DFT results

Calculations on a Zn atom (bonded to 4 O; 3.58 Å from the defect) at an O vacancy holding two H (charge +2; as one H on metal and a hydroxyl; the missing O was bonded to 2 In and 1 Ga; nearest metals Ga at 1.9 Å, In at 2.0 Å, In at 2.3 Å, Ga at 3.3 Å and Zn at 3.6 Å) in a-InGaZnO4 obtained at a quenching rate of 3 K ps⁻¹ with LAK on r2SCAN geometries (remark: such values missed their lab check; a learned potential made the glass) yield an electric quadrupole interaction constant C_Q(⁶⁷Zn) of 31.2 MHz.